gas-phase dissociative ionization e⁻ + InMe3(NH3) → InMe2(NH3)⁺ + CH3 + 2 e⁻ / B2GP-PLYP-D3(BJ)//ωB97X-D3(BJ) (remark: not checked against measurements) / minimum energy thermochemically required for the reaction at 0 K 7.77 eV
gas-phase dissociative electron attachment e⁻ + SiEtF → SiEt⁻ + F / r2SCAN-D4//ωB97X-D3(BJ) (remark: not checked against measurements) / minimum energy thermochemically required for the reaction at 0 K 5.12 eV
gas-phase dissociative electron attachment e⁻ + Hf(OiPr)3 → Hf(OiPr)2⁻ + OiPr / PBE0-D3(BJ)//ωB97X-D3(BJ) (remark: not checked against measurements) / minimum energy thermochemically required for the reaction at 0 K 4.69 eV
F⁺ fragment ion production via e⁻ + CFCl2Br → CCl2Br + F⁺ + 2e⁻ in the gas phase / r2SCAN-D4//ωB97X-D3(BJ) / minimum energy thermochemically required for the reaction at 0 K 21.86 eV
gas-phase ion-pair dissociation e⁻ + CHF2CF2CHF2 → CHF2CFCHF2⁺ + F⁻ + e⁻, parent molecule: 1,1,2,2,3,3-hexafluoropropane / ωB97M-V//ωB97X-D3(BJ) (remark: not checked against measurements) / minimum energy thermochemically required for the reaction at 0 K 10.99 eV
gas-phase ion-pair formation e⁻ + MoCl(NMe2) → MoCl⁺ + NMe2⁻ + e⁻ / CCSD(T)//ωB97X-D3(BJ) (remark: not checked against measurements) / minimum energy thermochemically required for the reaction at 0 K 10.79 eV
gas-phase ion-pair formation e⁻ + ZrCpH3 → ZrH3⁺ + Cp⁻ + e⁻ / r2SCAN-D4//ωB97X-D3(BJ) (remark: not checked against measurements) / minimum energy thermochemically required for the reaction at 0 K 10.33 eV
fragmentation of a free In(O2CH) molecule into In⁺ + O2CH⁻ by inelastic electron scattering / r2SCAN-D4//ωB97X-D3(BJ) (remark: not checked against measurements) / minimum energy thermochemically required for the reaction at 0 K 6.95 eV